We ran r2SCAN+D3 on Ge0.115Sb0.15S0.735 glass (remark: a learned potential made the glass) and found that its energy of formation is -0.151 eV/atom.

When Ga–As–S glass (10 at.% Ga, 40 at.% As and 50 at.% S) is calculated with r2SCAN+D3 (remark: a learned potential made the glass), the energy of formation is -0.189 eV/atom.

When amorphous Al35Ta35La20Si10 oxide is calculated with r²SCAN (remark: a learned potential made the glass), the energy of formation is -3.183 eV/atom.

We ran r2SCAN+D3 on Ge0.18Si0.15As0.27S0.4 glass (remark: a learned potential made the glass) and found that its energy of formation is -0.240 eV/atom.

When Ga0.07Ge0.09Se0.462S0.378 glass is calculated with r2SCAN+D3 (remark: a learned potential made the glass), the energy of formation is -0.114 eV/atom.

When Ge0.215As0.24S0.545 glass is calculated with r2SCAN+D3 (remark: a learned potential made the glass), the energy of formation is -0.170 eV/atom.

We ran r2SCAN+D3 on Ga0.13Ge0.19S0.68 glass (remark: a learned potential made the glass) and found that its energy of formation is -0.348 eV/atom.

We ran r²SCAN on amorphous La50Al29Si21 oxide (remark: a learned potential made the glass) and found that its energy of formation is -3.414 eV/atom.

When amorphous Mg57Al35Ta8 oxide is calculated with r²SCAN (remark: a learned potential made the glass), the energy of formation is -2.94 eV/atom.

We ran r²SCAN on a-MgO-Al2O3-TiO2 (molar ratio 66.7:21.2:12.1) (remark: a learned potential made the glass) and found that its energy of formation is -2.969 eV/atom.

We ran r²SCAN on Si0.445Al0.405Y0.15O1.723 glass (remark: a learned potential made the glass) and found that its energy of formation is -3.12 eV/atom.

We ran r2SCAN+D3 on Ge0.35As0.24S0.41 glass (remark: a learned potential made the glass) and found that its energy of formation is -0.111 eV/atom.